| formula | space group | experiment | functional | result |
|---|---|---|---|---|
| LaAg35 | P-6m2 | - | DFT (LDA) | crystal density 10.95 g/cm³; energy above the convex hull of competing phases 39 meV per atom; density of states at the Fermi energy 0.30 per eV per atom |
| rhombohedral La-Pt-Au compound LaPt3Au2 | R3m | - | DFT (LDA) | crystal density 17.17 g/cm³; energy above the convex hull of competing phases 9 meV per atom; density of states at the Fermi energy 0.39 per eV per atom |
| trigonal CaPbMgI6 (calcium lead magnesium iodide) | P312 | - | r2SCAN+rVV10 | crystal density 4.84 g/cm³; energy above the convex hull of competing phases 11 meV per atom; cohesive energy per atom 3.02 eV atom⁻¹ |
| NaGdCd10O8S4 | P1 | - | DFT-r2SCAN | crystal density 6.35 g/cm³; energy above the convex hull of competing phases 136 meV per atom; cohesive energy per atom 3.35 eV atom⁻¹ |
| hexagonal Sc-Hf-Re-Al compound ScHfRe3Al | P6_3mc | - | DFT-PBEsol | crystal density 13.45 g/cm³; energy above the convex hull of competing phases -7 meV per atom; density of states at the Fermi energy 0.46 per eV per atom |
| hexagonal Ca2Ta3N6 (calcium tantalum nitride) | P6_3/mcm | - | DFT-r2SCAN | crystal density 8.13 g/cm³; energy above the convex hull of competing phases 388 meV per atom; cohesive energy per atom 6.19 eV atom⁻¹; density of states at the Fermi energy 0.36 per eV per atom |
| LaTaO4 | I41/amd | - | DFT-r2SCAN | crystal density 6.42 g/cm³; energy above the convex hull of competing phases 98 meV per atom; cohesive energy per atom 7.30 eV atom⁻¹ |
| monoclinic Al1 Ca1 O6 Sr1 Ta1 | Pc | - | DFT-r2SCAN | crystal density 6.25 g/cm³; energy above the convex hull of competing phases 16 meV per atom; cohesive energy per atom 6.60 eV atom⁻¹ |
| NaLaTi2Bi2O2 | P4/nmm | - | r2SCAN+rVV10 | crystal density 7.21 g/cm³; cohesive energy per atom 5.08 eV atom⁻¹; density of states at the Fermi energy 0.07 per eV per atom |
| orthorhombic K4AgBiSe (potassium silver bismuth selenide) | Imma | - | r2SCAN+rVV10 | crystal density 3.71 g/cm³; energy above the convex hull of competing phases 31 meV per atom; cohesive energy per atom 2.48 eV atom⁻¹ |
| monoclinic Br2 Ge3 I4 | C2/m | - | r2SCAN+D4 | crystal density 4.73 g/cm³; energy above the convex hull of competing phases 14 meV per atom |
| cubic Laves phase SrIr2 | - | - | DFT-r2SCAN | crystal density 13.75 g/cm³; energy above the convex hull of competing phases 52 meV per atom; cohesive energy per atom 5.66 eV atom⁻¹; density of states at the Fermi energy 0.62 per eV per atom |
| triclinic Gd9BiO15 (gadolinium bismuth oxide) | P-1 | - | DFT-r2SCAN | crystal density 8.24 g/cm³; energy above the convex hull of competing phases 51 meV per atom; cohesive energy per atom 6.68 eV atom⁻¹ |
| hexagonal Si1 Te2 | P6_3mc | Si1 Te2 (CdI2 type, P-3m1): density 4.39 g/cm³ (pycnometry) | r2SCAN+rVV10 | crystal density 5.64 g/cm³; cohesive energy per atom 3.24 eV atom⁻¹; density of states at the Fermi energy 0.526 per eV per atom |
| monoclinic As1 Ge1 | C2/c | As1 Ge1 (tetragonal high-pressure phase (distorted NaCl), quenched, I4mm): density 6.1 g/cm³ (X-ray density) | DFT-r2SCAN | crystal density 4.68 g/cm³; energy above the convex hull of competing phases 27 meV per atom; cohesive energy per atom 3.41 eV atom⁻¹ |
| orthorhombic MgSc2HfTe6 (magnesium scandium hafnium telluride) | Fdd2 | - | r2SCAN+rVV10 | crystal density 5.92 g/cm³; energy above the convex hull of competing phases 45 meV per atom; cohesive energy per atom 4.37 eV atom⁻¹ |
| tetragonal Mn-Ga-Al compound Mn5Ga2Al | I4/mmm | - | DFT-r2SCAN | crystal density 6.52 g/cm³; energy above the convex hull of competing phases 29 meV per atom; cohesive energy per atom 3.38 eV atom⁻¹; density of states at the Fermi energy 0.49 per eV per atom |
| tetragonal NaHg2InS4 (sodium mercury indium sulfide) | I-4 | - | r2SCAN+rVV10 | crystal density 5.35 g/cm³; cohesive energy per atom 2.80 eV atom⁻¹ |
| orthorhombic Ac1 P1 S1 | Pnma | - | r2SCAN+rVV10 | crystal density 6.34 g/cm³; energy above the convex hull of competing phases -48 meV per atom; cohesive energy per atom 5.39 eV atom⁻¹ |
| HgCdGa3As3Se2 | Cc | - | DFT-r2SCAN | crystal density 6.00 g/cm³; energy above the convex hull of competing phases 32 meV per atom; cohesive energy per atom 2.83 eV atom⁻¹ |
| trigonal Li2PbTe2 (lithium lead telluride) | P-3m1 | - | DFT-r2SCAN | crystal density 5.60 g/cm³; energy above the convex hull of competing phases 23 meV per atom; cohesive energy per atom 3.00 eV atom⁻¹ |
| orthorhombic SrY4O6 (strontium yttrium oxide) | Cmcm | - | DFT-r2SCAN | crystal density 5.62 g/cm³; energy above the convex hull of competing phases 164 meV per atom; cohesive energy per atom 6.57 eV atom⁻¹; density of states at the Fermi energy 0.19 per eV per atom |
| spinel CdGa2O4 | Fd-3m | density 6.62 g/cm³ (spinel, X-ray density) | DFT-r2SCAN | crystal density 6.57 g/cm³; energy above the convex hull of competing phases -12 meV per atom; cohesive energy per atom 4.45 eV atom⁻¹ |
| cubic Ti4Co7Si4 (titanium cobalt silicide) | P-43m | - | DFT-r2SCAN | crystal density 6.58 g/cm³; energy above the convex hull of competing phases 30 meV per atom; cohesive energy per atom 5.35 eV atom⁻¹; density of states at the Fermi energy 0.34 per eV per atom |
| LiGdHg10Se4S8 | P1 | - | r2SCAN+rVV10 | crystal density 7.39 g/cm³; energy above the convex hull of competing phases 78 meV per atom; cohesive energy per atom 2.51 eV atom⁻¹ |
| GdCuO3 | R-3c | - | r2SCAN+U+rVV10 | crystal density 8.30 g/cm³; energy above the convex hull of competing phases 71 meV per atom |
| Nb2TcB2 | P4/mbm | - | DFT-r2SCAN | crystal density 8.50 g/cm³; energy above the convex hull of competing phases -29 meV per atom; cohesive energy per atom 7.05 eV atom⁻¹; density of states at the Fermi energy 0.39 per eV per atom |
| brookite TiO2 | - | density 4.14 g/cm³ (brookite, printed as specific gravity); TiO2 (phase not stated): cohesive energy 456 kcal/mol, or 6.59 eV per atom (total bonding energy per mole of formula units) | DFT-r2SCAN | crystal density 4.12 g/cm³; energy above the convex hull of competing phases -146 meV per atom; cohesive energy per atom 6.78 eV atom⁻¹ |
| triclinic Na3LiMo6Se8 (sodium lithium molybdenum selenide) | P1 | - | DFT-r2SCAN | crystal density 5.81 g/cm³; energy above the convex hull of competing phases 14 meV per atom; cohesive energy per atom 4.13 eV atom⁻¹ |
| rhombohedral Al4 As4 Mg1 S1 | R3m | - | DFT-r2SCAN | crystal density 3.37 g/cm³; energy above the convex hull of competing phases 26 meV per atom; cohesive energy per atom 3.86 eV atom⁻¹ |
| rhombohedral C3 N10 Sc6 | R-3m | - | DFT-r2SCAN | crystal density 3.25 g/cm³; energy above the convex hull of competing phases 97 meV per atom; cohesive energy per atom 6.32 eV atom⁻¹ |
| cubic Pt2Ga3Ge (platinum gallium germanide) | Pn-3m | - | DFT-r2SCAN | crystal density 10.58 g/cm³; energy above the convex hull of competing phases 4 meV per atom; cohesive energy per atom 4.51 eV atom⁻¹; density of states at the Fermi energy 0.42 per eV per atom |